Calculations on the Ca-Al-La-Ga compound CaAlLaGa [F-43m] with r²SCAN yield an enthalpy of formation of -0.4 eV per atom.

With SevenNet-l3i5 (machine-learned potential), we obtain for the Ca-Zn-Ni compound Ca2ZnNi2 [Immm] a lowest zone-center optical phonon frequency (negative if imaginary) of 98.24 cm-1.

Calculations on sodium silver bismuth chloride (NaAg2BiCl6) [R3] with r²SCAN yield an average volume per atom of 26 Å^3/atom.

Calculations on magnesium titanium oxide (MgTiO3) [R32] with DSH yield a theoretical direct gap E_g,dir of 4.523 eV. As measured, MgTiO3 (R-3) has a band gap of 3.7 eV (298 K).

Calculations on cadmium manganese selenide (CdMnSe2) [Pmm2] with AK13 (remark: not the ground state) yield a theoretical band gap E_g of 1.6 eV.

With LDA, we obtain for copper gallium germanide (Cu2Ga2Ge) [P-3m1] (in the unit cell of Rh2Ga2Ge) a theoretical band gap E_g of 0.0 eV.

Calculations on Li2Zn2PSb [R3m] with SevenNet-0 (machine-learned potential) yield a lowest zone-center optical phonon frequency (negative if imaginary) of 60.58 cm-1.

With LDA, we obtain for yttrium gold silicide (YAu2Si2) [I4/mmm] (remark: without LO-TO splitting) a highest-frequency Γ mode without LO–TO splitting of 499 cm-1.